Simulation summary

Task: estimate the r²SCAN+rVV10 result for Ba2PdCu [R3m].
Answer: absorption cross section per unit volume of a small sphere in water from 400 to 700 nm 26 μm²/μm³ and absorption cross section per unit volume of a small sphere in water from 700 to 1350 nm 11 μm²/μm³

Q: What does r2SCAN meta-GGA give for TiCo4Ga5 [P4/mmm] (remark: metallic, and in good metals electrons carry most of the heat)?
A: The K/G is 1.94, the longitudinal sound velocity vL is 5.72 km/s, the sound velocity vT (shear mode) is 3.16 km/s, the Debye sound velocity vD is 3.53 km/s, the θD is 453 K and the κL,min is 1.3 W m-1 K-1.